Task: estimate the HSE06 hybrid DFT result for orthorhombic Fe5Sn2Si in #65 (under uniaxial strain of -1.5% in the [010] direction) (remark: not the ground state; doubtful: the run may have ended in a false, metastable or unconverged electronic or spin state).
Answer: density of states within about 0.4 eV of the Fermi level 0.372 states/eV per atom, spin polarisation near the Fermi level -36.15 % and largest spin moment on one atom 3.072 μB

Task: estimate the HSE06 hybrid DFT result for tetragonal Pt4Ni3PdAu4Al4 in #107.
Answer: density of states within about 0.4 eV of the Fermi level 0.245 states/eV per atom

Task: estimate the r2SCAN meta-GGA result for cubic GeC2As4 in #224.
Answer: density of states within about 0.4 eV of the Fermi level 0.849 states/eV per atom

Task: estimate the r2SCAN meta-GGA result for tetragonal LaFeSnN in #129 (ferromagnetic configuration).
Answer: density of states within about 0.4 eV of the Fermi level 0.317 states/eV per atom, spin polarisation near the Fermi level -13.26 % and largest spin moment on one atom 2.695 μB

Q: What does WC give for Zr2CrHf2Mn in Cmcm (on the lattice of Zr2CrTi2Mn)?
A: The density of states within about 0.4 eV of the Fermi level is 1.006 states/eV per atom.

Q: What does r2SCAN meta-GGA give for NbW2MoS8 in P3m1 (+1.2% uniaxial strain along [1-100])?
A: The density of states within about 0.4 eV of the Fermi level is 0.195 states/eV per atom.

Task: estimate the DFT (PBEsol) result for trigonal Hf4ZrS8Te2 in #156.
Answer: density of states within about 0.4 eV of the Fermi level 0.246 states/eV per atom

Task: estimate the rev-vdW-DF2 result for trigonal Ta2MnS2Se4 in #156 (spin polarisation off).
Answer: density of states within about 0.4 eV of the Fermi level 0.763 states/eV per atom and energy relative to the ferromagnetic start 158.3 meV per Mn atom

Task: estimate the r2SCAN meta-GGA result for Ta3Nb4Rh6 in R-3m.
Answer: density of states within about 0.4 eV of the Fermi level 0.832 states/eV per atom

Task: estimate the r2SCAN+rVV10 result for orthorhombic tungsten silicide (WSi2) in #62 ((001) biaxial strain, ε = +1.6%).
Answer: density of states within about 0.4 eV of the Fermi level 0.091 states/eV per atom

Q: What does HSE12s+SOC give for Nb2Ir3Ru3 in P-3m1?
A: The density of states within about 0.4 eV of the Fermi level is 0.602 states/eV per atom.

Task: estimate the HSE06 hybrid DFT result for Rh5Pt in P4/mmm (on the lattice of Rh5Co).
Answer: density of states within about 0.4 eV of the Fermi level 0.907 states/eV per atom

Task: estimate the MS-B86bl result for tetragonal SrCaNi8Sn4 in #97 ((110) biaxial strain, ε_∥ = +2.4%, ε_⊥ = 0).
Answer: density of states within about 0.4 eV of the Fermi level 0.784 states/eV per atom

Q: What does DFT (PBEsol) give for orthorhombic FePt2B in #62?
A: The density of states within about 0.4 eV of the Fermi level is 0.691 states/eV per atom, the spin polarisation near the Fermi level is -47.12 % and the largest spin moment on one atom is 2.588 μB.

Q: What does DFT-LDA give for tetragonal Rh2Pt2Ni3Al7 in #123?
A: The density of states within about 0.4 eV of the Fermi level is 0.370 states/eV per atom.

Task: estimate the r2SCAN meta-GGA result for cubic CaYSe2 in #227.
Answer: density of states within about 0.4 eV of the Fermi level 0.356 states/eV per atom and energy relative to the P4/mmm order -1.420 meV/atom